Calculated properties

PBEsol predicts that ordered Cr2Al0.5Ga0.5 (P4/nmm, No. 129) (superlattice with 2/2 periodicity) (remark: doubtful: the cells may be in different spin or electronic states, so their differences needn't come from the stated change) has a Young's modulus (Hill average) of 270.5 GPa.